Calculated properties

dried non-crystalline SiO₂ with strained, surface-exposed Si and free OH at an areal density of 1.4 nm⁻², C atom (bonded to 3 H and N; one of 6 alike) of intact adsorbed SiH(NMe2)3, coverage 0.69 per nm² / r2SCAN+rVV10 (remark: one small patch, and a learned potential made the glass; the surface is metastable, as it has a lower form; at best metastable, as a reacted form is lower) / shortest C-H bond distance: 1.09 Å / longest C-H bond distance: 1.10 Å / length of the C–N bond: 1.45 Å / vertical distance above the highest heavy atom of the adsorbate-free surface: 2.7 Å